Calculated properties

DFT-PBE gives ruthenium iron nitride (RuFe3N) (space group C2) a net magnetization of 1.33 μ_B/atom.
DFT-PBE predicts that ruthenium cobalt silicide (RuCo4Si10) (space group I4/mmm) (under biaxial strain of -1% in the (001) plane) has a strain perpendicular to the (001) plane of 1.423 %.
DFT (LDA) gives tin tungsten oxide (SnWO5) (space group I4mm) (remark: doubtful: it includes the strain energy of another functional's geometry) a heat of formation of -1.92 eV atom⁻¹.
DFT-PBEsol predicts that LuAlO3 (LuAP) (space group R-3c) has a calculated band gap of 5.06 eV.
AM05 gives Nb2TaCO2 (space group Cm) a cell volume per atom of 11.0 Å^3/atom.
PBE+D3(BJ) gives MoReS2Se2 (space group Cm) (+1% biaxial strain in the (100) plane) a distance from selenium to the furthest atom in its first coordination sphere of 2.586 Å and a strain perpendicular to the (100) plane of -0.778 %.
rev-vdW-DF2 predicts that W3TaS7Se (space group P3m1) (under biaxial strain of -3% in the (0001) plane) has a cell volume per atom of 17.9 Å^3/atom.
PET-OMat-S (machine-learned potential) predicts that Sr2FeVO6 (space group P4/mmm) has a cell volume per atom of 12.1 Å^3/atom.